DFT results

Experimentally, Co (fcc, Fm-3m) has a vacancy formation energy of 1.25 eV (polycrystal, 833 to 1333 K, inferred from quenched-in internal friction, attribution to single vacancies uncertain, quenching). When a neutral Co vacancy in Co in Fm-3m (27-atom cell, from the pure elements) is calculated with SevenNet-0 (machine-learned potential), the defect formation energy is 0.89 eV.
When a neutral vacant Ga site in GaAlO3 in R32 (40-atom cell, chemical potentials of the pure elements) is calculated with r2SCAN+D4 (remark: doubtful: it includes the strain energy of another functional's geometry), the defect formation energy is 9.55 eV.
When a neutral vacant Se site (next to 3 Nb) in NbWSe2Te2 in P3m1 (24-atom cell, chemical potentials of the pure elements) is calculated with SevenNet-l3i5 (machine-learned potential) (remark: doubtful: it includes the strain energy of another functional's geometry), the defect formation energy is 2.06 eV.
When a neutral vacant Ga site in Ga2AlAs2P in I-4m2 (30-atom cell, chemical potentials of the pure elements) is calculated with SCAN (remark: doubtful: it includes the strain energy of another functional's geometry), the defect formation energy is 4.40 eV.
We ran DFT-PBE on neutral interstitial Hf in t-HfO2 (supercell of 48 atoms, under oxygen-rich conditions) (remark: doubtful: it includes the strain energy of another functional's geometry) and found that its defect formation energy is 15.74 eV.
We ran DFT-PBEsol on a neutral vacant Si site (next to 4 Ge) in Si3CGe2 in P3m1 (24-atom cell, chemical potentials of the pure elements) (remark: doubtful) and found that its defect formation energy is 1.02 eV.
We ran MACE-MPA-0+D3(BJ) (machine-learned potential) on neutral interstitial O in AlInO3 in R3c (40-atom cell, chemical potentials of the pure elements) and found that its defect formation energy is 2.43 eV.
When a neutral vacant Na site (site 1 of 4) in Na6AsPSe8 in P-4 (32-atom cell, chemical potentials of the pure elements) is calculated with DFT-PBEsol, the defect formation energy is 2.53 eV.
We ran PET-OMat-S (machine-learned potential) on a neutral vacant H site in Cs2HF in R-3m (28-atom cell, chemical potentials of the pure elements) and found that its defect formation energy is 0.74 eV.
When neutral interstitial O in CdZnTe2 in P-4m2 (32-atom cell, chemical potentials of the pure elements) is calculated with SevenNet-0 (machine-learned potential), the defect formation energy is -0.34 eV.
We ran PET-OMat-S (machine-learned potential) on a neutral S antisite on the Mo site (next to 3 S and 3 Se) in Mo2SSe3 in P3m1 (24-atom cell, chemical potentials of the pure elements) (remark: doubtful: it includes the strain energy of another functional's geometry) and found that its defect formation energy is 5.67 eV.
We ran DFT (r2SCAN) on a neutral vacant N site (site 1 of 3) in In2ScN3 in Cmc2_1 (24-atom cell, chemical potentials of the pure elements) (remark: doubtful: it includes the strain energy of another functional's geometry) and found that its defect formation energy is 2.72 eV.
When a neutral vacant Zr site in ZrTiH2 in Pmmm (32-atom cell, chemical potentials of the pure elements) is calculated with AM05 (remark: doubtful: it includes the strain energy of another functional's geometry), the defect formation energy is 2.80 eV.
We ran PET-OMat-S (machine-learned potential) on a neutral vacant C site in K2PdC2 in P-3m1 (30-atom cell, chemical potentials of the pure elements) and found that its defect formation energy is 4.11 eV.
We ran DFT (LDA) on a neutral Hg vacancy in wurtzite HgTe in P63mc (36-atom cell, Hg-rich) (remark: doubtful: it includes the strain energy of another functional's geometry) and found that its defect formation energy is 1.80 eV.
We ran AM05 on a neutral vacant Hg site (site 1 of 3) in CdHg3Zn2Te6 in P3m1 (36-atom cell, chemical potentials of the pure elements) (remark: doubtful: it includes the strain energy of another functional's geometry) and found that its defect formation energy is 1.27 eV.
When a neutral Te vacancy (site 1 of 2) in Ge4SSeTe2 in Pm (32-atom cell, from the pure elements) is calculated with rVV10, the defect formation energy is 1.77 eV.
When a neutral vacant Si site in Ge7Si in Pmm2 (+3% biaxial strain in the (100) plane (cubic {110}), 32-atom supercell, Si-rich conditions) is calculated with DFT-PBEsol, the defect formation energy is 2.74 eV.
We ran DFT-PBEsol on a neutral vacant Zn site in Zn2SiO4 phase II (28-atom cell, chemical potentials of the pure elements) and found that its defect formation energy is 6.43 eV.
When a neutral Li vacancy (next to 3 Ge, 4 Hg, 4 Li and 3 Mg) in Li4MgHg2Ge in R3m (32-atom cell, from the pure elements) is calculated with DFT-PBEsol, the defect formation energy is 1.02 eV.
When a neutral Sr vacancy in tetragonal SrTiO3 in I4/mcm (40-atom cell, from the pure elements) is calculated with DFT-PBEsol, the defect formation energy is 8.75 eV.
We ran MACE-MPA-0 (machine-learned potential) on neutral interstitial Al in InAl4P3As2 in Cm (30-atom cell, chemical potentials of the pure elements) (remark: doubtful) and found that its defect formation energy is 1.95 eV.
We ran MACE-MPA-0 (machine-learned potential) on a neutral S interstitial in HfSSe in P3m1 (27-atom cell, from the pure elements) (remark: doubtful: it includes the strain energy of another functional's geometry) and found that its defect formation energy is 1.98 eV.
We ran rVV10 on a neutral vacant Ge site in a sheet of GeSb2Se2Te2 (28-atom cell, chemical potentials of the pure elements) and found that its defect formation energy is 1.14 eV.